Calculated properties

crystal; symmetry; case; functional; remark; Bader charge of Hf (one atom 3.8 Å from the defect's centre) [e]; Bader charge of O (one atom 3.8 Å from the defect's centre) [e]; Bader charge of O (one atom 4.6 Å from the defect's centre) [e]
monoclinic HfO2; P21/c; Zr replacing Hf neighboring the O vacancy (Zr_Hf–V_O), 0 charge state, on the oxygen site with 4 hafnium neighbors between 2.14 and 2.25 Å; r2SCAN; the vacancy's electrons may be shared out unevenly; 2.65; -1.30; -1.29